First-principles data

| Compound | Symmetry | System | Theory | Remark | Result |
|---|---|---|---|---|---|
| monoclinic HfO2 | P21/c | interstitial N, charge +2, spin 1/2, about C1 symmetry, nucleus: Hf with 7 O at 2.06 to 2.27 Å and 1 N at 2.40 Å, 2.4 Å from the atom with the most spin | PBEsol on HSE06 geometries | the isotropic part lacks core polarization | isotropic hyperfine coupling constant of ¹⁷⁷Hf -6.74 MHz; ¹⁷⁷Hf dipolar HFC A_dip (A∥ = A_iso + 2A_dip) -0.52 MHz |
| (10-10) surface of AlN with one NH2 bonded to each outermost aluminum atom and one H to each outermost nitrogen atom | - | etch step *Al + *NH2 + HF(g) → *Al-F + NH3(g) (HF turning NH2 into NH3), 0.93 nm² surface cell | r²SCAN+rVV10 | the saddle covers only a later part of the step | zero-point correction to the activation barrier (from the start of the path) 0.01 eV; vibrational zero-point correction to the saddle-point energy relative to the infinitely separated reactants 0.14 eV |
| GeAsSe | Pnna | silicon in an interstitial position, each chemical potential set to the energy per atom of the pure element | rev-vdW-DF2 with HSE06 band edges | a lower state may be missing; the guest may have taken a host atom's site; not checked against measurements | formation energy for E_F in the middle of the band gap 1.76 eV; thermodynamically stable charge state at E_F = E_VBM + E_g/2 0.00 e |
| adsorbed layer of H atoms on Si-terminated C54-TiSi2(111) | - | surface cell area 1.36 nm² | r²SCAN+rVV10//rev-vdW-DF2 | not checked against measurements | average formation energy per adsorbed species at 0.7 per square nanometre, relative to H2 in the gas phase -0.31 eV; average formation energy per adsorbed species at 4.4 per square nanometre, relative to H2 in the gas phase -0.29 eV |
| low-density a-InGaZnO4 (ρ = 5.24 g/cm³) | - | O atom (bonded to 1 In and 3 Zn at 1.92 to 2.07 Å), quenched structure 3, no defects | r²SCAN with semicore states | such values missed their lab check; a learned potential made the glass | C_Q(¹⁷O) 1.53 MHz |
| the reaction CH3N(CH2)CH3* → CH3N(CH)CH3* + H* on Al/Ni-terminated NiAl(110) | - | - | harmonic transition-state theory on rev-vdW-DF2 | this method missed its lab check on barriers | log10 k_fwd (s⁻¹) at 200 °C 6.8; log10 k_fwd (s⁻¹) at 300 °C 7.8; log10 k_fwd (s⁻¹) at 400 °C 8.6; common logarithm of the rate constant of the back reaction in s⁻¹ per site, at 300 °C and unit coverages 8.8 |
| gas-phase dissociation AlCl(OMe) → AlCl + OCH3 | - | - | CCSD(T)//ωB97X-D3(BJ) | not checked against measurements | bond dissociation energy at 0 K 2.85 eV |
| beta-silicon nitride | - | silicon vacancy, charge 0, spin 1, about Cs symmetry, nucleus: N with 2 Si at 1.70 to 1.71 Å, with the most spin, mean of 2 alike | r²SCAN on HSE06 geometries | - | ¹⁴N nuclear quadrupole coupling constant 5.29 MHz; atomic spin population (Voronoi partitioning) 0.769 electrons |